{"formula": "LiLaHfTiO6", "sg": "F-43m, no. 216", "case": "at 5 GPa", "xc": "PBEsol", "effective mass of electrons [m0]": 0.58}
{"formula": "Mn2FeAsO7", "sg": "Cm, no. 8", "xc": "PBE+U", "maximum site-projected spin moment [μ_B]": 4.250}
{"formula": "RbN2", "sg": "I4/mmm", "case": "+1.5% biaxial strain in the (100) plane, other dimensions held", "xc": "PBEsol", "mean nearest-neighbor separation [Å]": 1.744, "min. N–1NN distance [Å]": 1.175, "first-shell N bond distance (max.) [Å]": 1.175}
{"formula": "Sr2Cu3InO7", "sg": "Pmmm", "xc": "PET-MAD-S 1.6 (machine-learned potential)", "cell volume per atom [Å³/atom]": 12.2}
{"formula": "TaGe2", "sg": "I4/mmm", "case": "on the lattice of MoGe2", "xc": "PBEsol", "mean nearest-neighbor separation [Å]": 2.697, "mean bond length between the Ta site and its 10 nearest neighbours [Å]": 2.706}
{"formula": "La2O3", "sg": "P-4m2", "xc": "SevenNet-l3i5 (machine-learned potential)", "Hill-averaged shear modulus G_H [GPa]": 36.96, "polycrystalline Young's modulus (Hill) [GPa]": 98.61, "stiffness matrix element C11 [GPa]": 163.2, "stiffness matrix element C12 [GPa]": 77.36, "stiffness matrix element C13 [GPa]": 60.70, "stiffness matrix element C33 [GPa]": 167.0}
{"formula": "HfWO5", "sg": "Pm", "xc": "PET-MAD-S 1.6 (machine-learned potential)", "remark": "without LO-TO splitting", "highest Γ-point phonon frequency [cm-1]": 916}
{"formula": "GeS", "sg": "R3m, no. 160", "case": "-4.5% biaxial strain in the (0001) plane, other dimensions held", "xc": "PBEsol", "lowest optical-branch frequency at the BZ center (negative for an imaginary mode) [cm-1]": 105.2}